[DFT-HSE06] FeNb2Se6 [C2/m]: magnetization M = 0.3 μ_B/atom